Q: What does vdW-DF-cx give for an isolated sheet of GeSeTe (isotropic in-plane strain of -0.5%)?
A: The density of states N(E) averaged over approximately EF ± 0.2 eV is 0.672 states/eV per atom, the strain energy is 0.547 meV atom⁻¹ and the average in-plane stress (tensile positive) is -0.373 N/m.

Task: estimate the GGA-PBEsol result for monoclinic Y-Ru-Zn compound Y3Ru2Zn4 (C2/m, No. 12) (biaxially strained by +3% in the (001) plane, cell otherwise fixed).
Answer: density of states N(E) averaged over approximately EF ± 0.2 eV 0.585 states/eV per atom, strain energy 20.99 meV atom⁻¹ and mean in-plane stress σ∥ (positive = tensile) 5.558 GPa